formula & space group & case & theory & average volume per atom [A^3/atom] \\
\hline
ordered Hf$_{0.5}$Zr$_{0.5}$SiAs & No. 99 & - & vdW-DF-cx & 18 \\
ordered GaP$_{0.75}$As$_{0.25}$ & No. 156 & biaxially strained by -0.5% in the (11-20) plane & r²SCAN & 21 \\